Computed values

When a C atom (in a molecule with no bond to the surface; bonded to 3 H and C; one of 3 alike) of intact adsorbed B(OEt)3 on α-cristobalite SiO2(101) with 4.9 single silanols per nm² (coverage 0.61 per nm²) is calculated with r²SCAN ΔSCF on r²SCAN+rVV10 geometries (remark: its lab check passed, but had no case like this), the BE(C 1s) relative to E_vac of the surface prior to adsorption (single-line experimental calibration) is 290.72 eV.

When a C atom (in C5H12CuSi; bonded to 3 H and Si; one of 3 alike) of the adsorbed product of the step O-H* + Cu(hfac)(vtms) → O-Cu(vtms)* + Hhfac (vtms = vinyltrimethylsilane) on hydroxyl-covered monoclinic HfO2(-111) with OH densities of 2.3 nm⁻² (terminal) and 2.3 nm⁻² (bridging) (θ = 0.76 nm⁻²) is calculated with r²SCAN ΔSCF on r²SCAN+rVV10 geometries (remark: its lab check passed, but had no case like this; the product may have lower forms), the BE(C 1s) relative to E_vac of the surface prior to adsorption (single-line experimental calibration) is 289.44 eV.